{"compound": "Pd2SnSe3", "space_group": "P-3m1, no. 164", "method": "r2SCAN+rVV10, from the optical spectrum", "plasma energy of the free electrons [eV]": 3.69}
{"compound": "Zr5InBi3", "space_group": "P63/mcm, no. 193", "method": "r2SCAN+rVV10, from the optical spectrum", "plasma energy of the free electrons [eV]": 2.26}
{"compound": "gamma-MoC", "space_group": "P-6m2", "method": "r2SCAN, from the optical spectrum", "plasma energy of the free electrons [eV]": 4.17}
{"compound": "Y3Si4", "space_group": "Cmcm, no. 63", "method": "r2SCAN, from the optical spectrum", "plasma energy of the free electrons [eV]": 3.19}
{"compound": "Ti11O18", "space_group": "P1, no. 1", "system": "wavelength: 633, thickness: 10", "method": "r2SCAN, from the optical spectrum", "plasma energy of the free electrons [eV]": 1.09}
{"compound": "Ta3In", "space_group": "P4/mmm", "method": "r2SCAN, from the optical spectrum", "plasma energy of the free electrons [eV]": 3.94}
{"compound": "TiAsTe", "space_group": "Immm, no. 71", "method": "r2SCAN, from the optical spectrum", "plasma energy of the free electrons [eV]": 1.59}
{"compound": "Ca3LaIn4", "space_group": "R-3m, no. 166", "method": "r2SCAN+rVV10, from the optical spectrum", "plasma energy of the free electrons [eV]": 4.42}